Calculations on NiAgAl3 in P3m1 with EAM (force field) yield a mixing enthalpy with respect to P-3m1 Ag2Al3 and P-3m1 Ni2Al3 of -3.141 meV atom⁻¹.